Simulation summary

* wurtzite GaN co-doped with Be (12.5% of cation sites) and Ge (12.5% of cation sites), stress-free, single Ga36Be6Ge6N48 special quasirandom structure, collective polarization reversal through the hexagonal-BN-like intermediate: GGA-PBEsol (remark: the same calculation in r2SCAN+rVV10 missed its lab check; real films switch at far lower fields) homogeneous-switching coercive field from the path's steepest slope, forward 34.8 MV/cm, E_c,int from the path's maximum slope, backward direction 35.2 MV/cm
* reaction Ru(CH2CHCHCH2)(PhEt)* → Ru(PhEt)* + CH2CHCHCH2* on Ru(0001) precovered with 5.0 O per nm², 1.59 nm² cell, PhEt: ethylbenzene: optB88-vdW//rev-vdW-DF2 (remark: the same calculation in rev-vdW-DF2 missed its lab check on clean surfaces' barriers; the barrier may be far too high, as the path may not begin at the reactant's lowest pose; DFT didn't follow the whole path) E_a,app (from the gas-phase reactant) -1.58 eV, E_TS(covered) − E_TS(clean), both relative to the gas phase 1.08 eV
* ZnO, complex of an interstitial Li atom and Zn-site Ag, charge +1, Cs symmetry, local vibrational mode: the 5th highest of 5, mostly of atoms other than the defect's Li, in a phonon gap: r²SCAN (remark: its lab check passed, but had no case like this) wave number within the harmonic approximation 288 1/cm
* non-crystalline In-Zn oxide of metal composition In:Zn = 1:2, Zn atom (neighbours O at 1.93, 1.95 and 1.98 Å; H at 1.87 Å; nearest metal Zn at 2.91 Å; 1.87 Å from the defect) at interstitial H (charge -1; as H on metal; nearest metals Zn at 1.9 Å, In at 1.9 Å, Zn at 1.9 Å, Zn at 3.2 Å and Zn at 3.2 Å): HSE06 on r²SCAN geometries (remark: such values missed their lab check; a learned potential made the glass; usually not the lowest form at this charge; includes a lasting rearrangement of the glass) ⁶⁷Zn NQCC (C_Q) 25.3 MHz, η (EFG) 0.37